DFT results

| crystal | space group | system | functional | remark | result | experiment |
|---|---|---|---|---|---|---|
| VWO4 | #7 | - | DFT-r2SCAN | - | electronic density of states near the Fermi level (within about 0.4 eV) 0.162 states/eV per atom; degree of spin polarisation around EF -71.15 %; highest spin moment of any atom 1.763 μB | - |
| CdAl2CGe | #156 | - | DFT-PBE | - | E_f 0.20 eV per atom | - |
| Pb4HgSnSe6 | #164 | - | SevenNet-l3i5 (machine-learned potential) | - | minimum optical phonon frequency ω_min at the Γ point (imaginary modes negative) 20.31 cm-1 | - |
| CdHgTe2 | P3m1 | - | mBJ | - | hole effective mass (harmonic mean over directions) 0.181 m_e | - |
| rhombohedral BiFeO3 | - | -1.5% equibiaxial strain in (0001) | DFT-PBE | - | lattice strain Δd/d0 of the (0001) planes 1.175 % | - |
| Li2AuSb | #216 | at the lattice parameters of Li2AgSb | DFT-PBEsol | - | calculated energy gap 0.00 eV | - |
| GeSnO2 | #99 | - | rev-vdW-DF2 | - | E_f -1.33 eV per atom | - |
| GdP | Fm-3m | - | r²SCAN+D3(BJ) | - | E_f -1.81 eV per atom | - |
| β-GaSe | #194 | - | r²SCAN+D3(BJ) | - | hole effective mass (harmonic mean over directions) 0.278 m_e | hole mass = 0.2 m_e (hexagonal, along c) |
| Mg14ZnSn | #38 | - | PET-OMat-S (machine-learned potential) | - | E_f -0.02 eV per atom | - |
| pyrite-type CdSe2 | - | +1% equibiaxial strain in (001) | PET-OMat-S (machine-learned potential) | - | volume per atom 26.0 Å3/atom | - |
| w-AlN | - | at the lattice parameters of GaN | DFT-r2SCAN | - | calculated energy gap 4.15 eV | unstrained AlN (wurtzite, P63mc): band gap = 6.0 eV (300 K) |
| ZrTi3O8 | #21 | [001] axis strained uniaxially by +2% | DFT-PBE | - | volume per atom 12.5 Å3/atom | - |
| Cr3Te4 | C2/m | -2% biaxial strain in the (010) plane | DFT-PBE | - | volume per atom 24.1 Å3/atom | - |
| Ge4Si | Imma | -3% biaxial strain in the (001) plane | Tersoff (force field) | - | energy difference ΔE with respect to the unstrained lattice 19.86 meV per atom; ⟨σ∥⟩ (tension positive) -4.931 GPa | - |
| CaSO4 | #31 | - | HSE06@PBE | - | calculated energy gap 7.57 eV | - |
| HfVTiN3 | P-3m1 | P-3m1 order with 33% unlike pairs | DFT-r2SCAN | - | electronic density of states near the Fermi level (within about 0.4 eV) 0.499 states/eV per atom | - |
| In3GaN2As2 | #160 | - | SevenNet-l3i5 (machine-learned potential) | - | VRH shear modulus G 21.23 GPa; polycrystalline Young's modulus (Hill) 58.13 GPa; c11 99.44 GPa; c12 60.16 GPa; c13 52.37 GPa; c33 142.5 GPa | - |
| Cd3MgTe2Se2 | Pm | - | PET-OMAD-S (machine-learned potential) | - | volume per atom 30.8 Å3/atom | - |
| CdZnGeO4 | #74 | (010) in-plane biaxial strain of +1.5%, no out-of-plane cell relaxation | r²SCAN0 | - | calculated energy gap 3.47 eV | - |
| Ba2FeNbO6 | #123 | P4/mmm ordering, 67% unlike pairs | DFT-r2SCAN | - | electronic density of states near the Fermi level (within about 0.4 eV) 0.067 states/eV per atom; degree of spin polarisation around EF -16.86 %; highest spin moment of any atom 4.120 μB | - |
| layered perovskite Li2SrTa2O7 | #139 | - | DFT (LDA) | doubtful: it includes the strain energy of another functional's geometry | E_f -3.14 eV per atom | - |
| Mn2Fe4HgGe | #166 | - | DFT (LDA) | not the ground state | calculated energy gap 0.00 eV | - |
| Ta5Nb | #10 | +1% equibiaxial strain in (001) | DFT-r2SCAN | - | volume per atom 18.3 Å3/atom | - |
| Na4AuCuP2 | #12 | - | DFT-PBE | without LO-TO splitting | maximum zone-center phonon frequency (no LO-TO splitting) 339 cm-1 | - |
| GeSb2STe3 | - | sheet, +3% uniaxial strain in its plane, at right angles to a shortest lattice vector, other dimensions held | DFT-r2SCAN | doubtful | conduction-band effective mass 0.22 m_e | - |
| ZnGeO2 | #36 | - | DFT (LDA) | - | calculated direct band gap 2.051 eV | - |
| CaPbRu2O6 | I-42m | on the lattice of SrPbRu2O6 | DFT (LDA) | - | electronic density of states near the Fermi level (within about 0.2 eV) 0.808 states/eV per atom; degree of spin polarisation around EF -25.92 %; highest spin moment of any atom 0.583 μB | - |
| MgPb2S2Se | P3m1 | - | GW (G0W0 from PBE) | - | calculated energy gap 1.56 eV | - |
| SrMn2O3 | #65 | - | DFT-PBEsol | - | magnetic moment 1.13 μB/atom | - |
| RbK2GdS3 | #198 | - | PBE+U | - | magnetic moment 1.00 μB/atom | - |
| Co2GaAl | P4/mmm | -1% biaxial strain in the (110) plane | PBE+SOC | - | electronic density of states near the Fermi level (within about 0.2 eV) 0.522 states/eV per atom; Fermi-surface average of vF 2.521 10⁵ m/s | - |